Computed values

Task: estimate the a model fitted to full electron-phonon transport (PBEsol, on bands fitted to HSE06's) result for r-BN [R3m] (carriers: holes) (remark: not converged).
Answer: maximum p-type power factor (direction-averaged, from a model fitted to full matrix elements) 160 μW/(cm K²)

Task: estimate the a model fitted to full electron-phonon transport (PBEsol, on bands fitted to HSE06's, with spin-orbit coupling) result for cubic CoSiV [No. 216] (carriers: holes).
Answer: maximum p-type power factor (direction-averaged, from a model fitted to full matrix elements) 70 μW/(cm K²)

Task: estimate the a model fitted to full electron-phonon transport (PBEsol, on bands fitted to HSE06's) result for chalcopyrite-type LiN2P (carriers: holes) (remark: not converged).
Answer: maximum p-type power factor (direction-averaged, from a model fitted to full matrix elements) 31 μW/(cm K²)

Task: estimate the a model fitted to full electron-phonon transport (PBEsol, on bands fitted to HSE06's, with spin-orbit coupling) result for zinc-blende boron monophosphide [No. 216].
Answer: maximum p-type power factor (direction-averaged, from a model fitted to full matrix elements) 120 μW/(cm K²)

Task: estimate the a model fitted to full electron-phonon transport (PBEsol, on bands fitted to HSE06's) result for TlNdSe2 [R-3m] (carriers: holes).
Answer: maximum p-type power factor (direction-averaged, from a model fitted to full matrix elements) 3.4 μW/(cm K²)

Q: What does a model fitted to full electron-phonon transport (PBEsol, on bands fitted to HSE06's, with spin-orbit coupling) give for orthorhombic Bi2O2S (bismuth oxysulphide) [No. 58] (carriers: holes)?
A: The maximum p-type power factor (direction-averaged, from a model fitted to full matrix elements) is 5.9 μW/(cm K²).

Q: What does a model fitted to full electron-phonon transport (PBEsol, on bands fitted to HSE06's, with spin-orbit coupling) give for CdTe (cadmium(II) telluride)?
A: The maximum p-type power factor (direction-averaged, from a model fitted to full matrix elements) is 14 μW/(cm K²).

Task: estimate the a model fitted to full electron-phonon transport (PBEsol, on bands fitted to HSE06's) result for hexagonal MoS2 (molybdenum(IV) sulfide) [No. 194] (carriers: holes).
Answer: maximum p-type power factor (direction-averaged, from a model fitted to full matrix elements) 35 μW/(cm K²)

Task: estimate the a model fitted to full electron-phonon transport (PBEsol, on bands fitted to HSE06's, with spin-orbit coupling) result for hexagonal ordered In0.5Al0.5Te [No. 186] (carriers: holes).
Answer: maximum p-type power factor (direction-averaged, from a model fitted to full matrix elements) 7.9 μW/(cm K²)

Q: What does a model fitted to full electron-phonon transport (PBEsol, on bands fitted to HSE06's, with spin-orbit coupling) give for orthorhombic CdAs2 (cadmium diarsenide) [No. 33] (carriers: holes)?
A: The maximum p-type power factor (direction-averaged, from a model fitted to full matrix elements) is 16 μW/(cm K²).

Task: estimate the a model fitted to full electron-phonon transport (PBEsol, on bands fitted to HSE06's) result for ZnAs2 [P21/c] (remark: not converged).
Answer: maximum p-type power factor (direction-averaged, from a model fitted to full matrix elements) 20 μW/(cm K²)

Task: estimate the a model fitted to full electron-phonon transport (PBEsol, on bands fitted to HSE06's, with spin-orbit coupling) result for GaSbSe [Pnma] (carriers: holes) (remark: not converged).
Answer: maximum p-type power factor (direction-averaged, from a model fitted to full matrix elements) 15 μW/(cm K²)